{"formula": "NaInNpBr6", "sg": "P-31c", "xc": "r²SCAN+rVV10 shifted to the HSE06 gap", "refractive index extrapolated to infinite wavelength": 2.08, "ε_inf": 4.32, "refractive index n (λ = 589 nm)": 1.62, "birefringence in the long-wavelength limit": 0.017, "birefringence at a wavelength of 589 nm": 0.262, "direct optical absorption onset E_onset at 1 μm⁻¹ [eV]": 1.66}
{"formula": "AlCa₂In₃Ir₂", "sg": "Cm", "xc": "r2SCAN", "average Bader volume of Ca [Å³]": 14.0, "average Bader volume of Ir [Å³]": 30.5, "average Bader volume of In [Å³]": 24.2, "average Bader volume of Al [Å³]": 11.8}
{"formula": "Ge₂LaMg₂", "sg": "I4/mmm", "xc": "r2SCAN", "real relative permittivity (n² − k²) at 633 nm": 5.6, "imaginary permittivity ε″ at 633 nm": 20}
{"formula": "MoN₃Na₃", "sg": "Cc", "xc": "r2SCAN", "mean Bader charge on sodium atoms [e]": 0.85, "mean Bader charge on molybdenum atoms [e]": 2.12, "mean Bader charge on nitrogen atoms [e]": -1.56}